DFT results

1. stannite SnMnCu2Se4 (space group I-42m), +2% biaxial strain parallel to (001), zero out-of-plane strain: optB88-vdW N(E) within ~0.2 eV of E_F 0.135 states/eV per atom, spin polarization near E_F 19.22 %, maximum local spin moment 4.157 μ_B
2. WNbSi (space group Pmmn): r²SCAN ΔH_f -0.39 eV/atom
3. titanium tin oxide TiSnO4 (space group I-4m2): HSE (remark: doubtful: it includes the strain energy of another functional's geometry) mixing enthalpy with respect to I41/amd TiO2 and I41/amd SnO2 40.42 meV/atom
4. AuFe2Zn intermetallic (space group P4/mmm): PET-OMat-S (machine-learned potential) ΔH_f 0.03 eV/atom
5. NbV2Al3 intermetallic (space group C2/m): r2SCAN-L N(E) within ~0.2 eV of E_F 0.626 states/eV per atom
6. Nb2CdC (space group P63/mmc): HSE computed energy band gap 0.00 eV
7. hafnium titanium sulfide HfTi2S6 (space group R-3), constrained to the HfZr2S6 lattice: rVV10 (remark: doubtful: the cells may differ in a second way, such as a distortion that only some of them made, so their differences needn't come from the stated change) computed direct gap E_g,dir 0.823 eV
8. beryllium cadmium selenide BeCd2Se3 (space group P3m1): HSE computed direct gap E_g,dir 1.879 eV
9. magnesium cadmium zinc telluride Mg2CdZn3Te6 (space group P3m1): GGA-PBEsol conduction-band effective mass 0.11 m_0
10. RuAsTe (space group P21/c), +3.6% shear strain between [100] and [010]: HSE average nearest-neighbor distance 2.485 Å, shortest Te nearest-neighbour distance 2.619 Å, maximum first-shell bond length around tellurium 2.693 Å
11. MgSc2ZrN4 (space group I-42m): PBE0 elastic constant C33 185.6 GPa, elastic constant C44 79.16 GPa, ν (Hill average) 0.339, polycrystalline longitudinal sound velocity 7.452 km/s, isotropic aggregate V_S 3.675 km/s, θ_D from the mean sound velocity 505.9 K
12. ordered Na0.5Li0.5SrCl3 (space group R3): r²SCAN crystal density 2.589 g/cc, average nearest-neighbor distance 2.688 Å, lattice constant a 7.046 Å, cell length c 18.70 Å, average distance from the Li site to its 6 nearest neighbors 2.643 Å